DFT results

When surface-bound Ir(c-C(CH2CH2)CHCHCHCH) on Ir (100) is calculated with rev-vdW-DF2 (remark: an adsorbate's ring lies on the surface, and has nearly left its metal), the shortest adsorbate-surface Ir-Ir bond length is 2.43 angstrom, the shortest adsorbate-to-substrate C–Ir bond distance is 2.15 angstrom, the adsorbate Ir–C bond length is 2.05 angstrom and the maximum C–C bond distance in the adsorbate is 1.54 angstrom.